Computed values

compound & system & method & remark & mean Bader charge of the Si bonded to it (before the kick) [e] \\
\hline
Si(100)-(2×1), with one H on each dimer atom, then modified (added HCl: 3.4 per nm²) & recoil ejection of Cl from the surface, kick along the outward normal to the Cl atom, which has 1 Cl-Si bond to the surface and is outermost, 1.18 nm² cell at 0 K & DFT (r2SCAN) & Bader's method divides the host's own bonds unreliably & 1.88 \\